Calculated properties

Calculations on Cu4NiAgAl6 (space group I4/mmm) with DFT (r2SCAN) (remark: doubtful: the cell and its end members may not have kept one structure) yield a ΔE_mix vs. P4/mmm Cu2NiAl3 and P4/mmm Cu2AgAl3 of 35.52 meV atom⁻¹.